DFT results

compound; space group; case; theory; result
Bi4Re2O13; P21; -; a learned potential, harmonic, on a structure that the potential relaxed and DFT didn't; "lowest optical phonon at Γ (negative if imaginary) by a learned potential 27 cm⁻¹; highest phonon at Γ without the LO shift by a learned potential 981 cm⁻¹; lowest phonon among the waves that double the cell (negative if imaginary) by a learned potential 17 cm⁻¹; most imaginary phonon (negative, or 0 if there is none) by a learned potential 0 cm⁻¹; top of the phonon spectrum by a learned potential 981 cm⁻¹; mean phonon frequency by a learned potential 335 cm⁻¹"
triclinic LiWO4H; P-1; -; a learned potential, harmonic, on a structure that the potential relaxed and DFT didn't; "lowest optical phonon at Γ (negative if imaginary) by a learned potential 86 cm⁻¹; highest phonon at Γ without the LO shift by a learned potential 3403 cm⁻¹; lowest phonon among the waves that double the cell (negative if imaginary) by a learned potential 24 cm⁻¹; most imaginary phonon (negative, or 0 if there is none) by a learned potential -23 cm⁻¹; top of the phonon spectrum by a learned potential 3507 cm⁻¹"
tetragonal CaPtH2; P4/mmm; -; PET-OMAD, harmonic (on a structure that the potential relaxed and DFT didn't); "lowest optical phonon at Γ (negative if imaginary) by a learned potential 153 cm⁻¹; highest phonon at Γ without the LO shift by a learned potential 1101 cm⁻¹; lowest phonon among the waves that double the cell (negative if imaginary) by a learned potential 56 cm⁻¹; most imaginary phonon (negative, or 0 if there is none) by a learned potential 0 cm⁻¹; top of the phonon spectrum by a learned potential 1142 cm⁻¹; mean phonon frequency by a learned potential 499 cm⁻¹"
BiTeO3F; P21; -; a learned potential, harmonic, on a structure that the potential relaxed and DFT didn't; "lowest optical phonon at Γ (negative if imaginary) by a learned potential 68 cm⁻¹; highest phonon at Γ without the LO shift by a learned potential 771 cm⁻¹; lowest phonon among the waves that double the cell (negative if imaginary) by a learned potential 43 cm⁻¹; most imaginary phonon (negative, or 0 if there is none) by a learned potential 0 cm⁻¹; top of the phonon spectrum by a learned potential 813 cm⁻¹; mean phonon frequency by a learned potential 294 cm⁻¹"
tetragonal Ba4As2O; I4mm; element: Ba; PET-OMAD, harmonic (on a structure that the potential relaxed and DFT didn't); "lowest optical phonon at Γ (negative if imaginary) by a learned potential 30 cm⁻¹; highest phonon at Γ without the LO shift by a learned potential 254 cm⁻¹; lowest phonon among the waves that double the cell (negative if imaginary) by a learned potential -23 cm⁻¹; most imaginary phonon (negative, or 0 if there is none) by a learned potential -23 cm⁻¹; top of the phonon spectrum by a learned potential 388 cm⁻¹"
hexagonal BaAlGe; P6_3/mmc; -; PET-MAD, harmonic (on a structure that the potential relaxed and DFT didn't); "lowest optical phonon at Γ (negative if imaginary) by a learned potential 27 cm⁻¹; highest phonon at Γ without the LO shift by a learned potential 341 cm⁻¹; lowest phonon among the waves that double the cell (negative if imaginary) by a learned potential 40 cm⁻¹; most imaginary phonon (negative, or 0 if there is none) by a learned potential 0 cm⁻¹; top of the phonon spectrum by a learned potential 341 cm⁻¹; mean phonon frequency by a learned potential 148 cm⁻¹"
rhombohedral Na2LiAlF6; R-3; -; a learned potential, harmonic, on a structure that the potential relaxed and DFT didn't; "lowest optical phonon at Γ (negative if imaginary) by a learned potential -29 cm⁻¹; highest phonon at Γ without the LO shift by a learned potential 616 cm⁻¹; lowest phonon among the waves that double the cell (negative if imaginary) by a learned potential 31 cm⁻¹; most imaginary phonon (negative, or 0 if there is none) by a learned potential -29 cm⁻¹; top of the phonon spectrum by a learned potential 708 cm⁻¹"
tetragonal LiBF4; I4_1/a; -; a learned potential, harmonic, on a structure that the potential relaxed and DFT didn't; "lowest optical phonon at Γ (negative if imaginary) by a learned potential 59 cm⁻¹; highest phonon at Γ without the LO shift by a learned potential 1167 cm⁻¹; lowest phonon among the waves that double the cell (negative if imaginary) by a learned potential 32 cm⁻¹; most imaginary phonon (negative, or 0 if there is none) by a learned potential 0 cm⁻¹; top of the phonon spectrum by a learned potential 1203 cm⁻¹; mean phonon frequency by a learned potential 462 cm⁻¹"